| formula | case | method | remark | E_vac(modified) − E_vac(unmodified), each relative to the potential deep in the slab [eV] |
|---|---|---|---|---|
| amorphous HfO2 surface with an initial OH density of 6.7 nm⁻², after uptake of 6.7 HCl nm⁻² | surface area of 1.20 nm² per cell | r2SCAN+rVV10 | a rebuilt layer, which a real surface needn't reach; one patch of a glass that a learned potential made | 1.58 |
| initially bare rutile TiO2(110), after adsorbing 7.8 HF per nm² | 1.15 nm² cell | RPBE//r2SCAN+rVV10 | a rebuilt layer, which a real surface needn't reach; sensitive to the slab's thickness | -0.01 |
| Si(100)-(2×1):H,OH (one OH and one H per dimer, every OH on the same side of the row) after substituting Cl for 1.7 OH per nm² | surface area of 1.18 nm² per cell | RPBE//r2SCAN+rVV10 | r2SCAN+rVV10 missed its lab check on level shifts | 0.61 |
| OH-terminated a-Al2O3 (rearranged) after substitution of F for 0.9 OH per nm² | surface area of 1.11 nm² per cell | RPBE//r2SCAN+rVV10 | one patch of a glass that a learned potential made | 0.17 |
| (0001)-oriented α-quartz SiO2 taken from a bare surface of siloxane bridges to a loading of 7.0 adsorbed HCl per nm² | surface area of 1.44 nm² per cell | HSE06//r2SCAN+rVV10 | a rebuilt layer, which a real surface needn't reach | -0.58 |
| initially bare wurtzite ZnO(10-10), after replacing 1.5 O per nm² by 2 Cl each | 1.34 nm² cell | r2SCAN+rVV10 | - | 0.53 |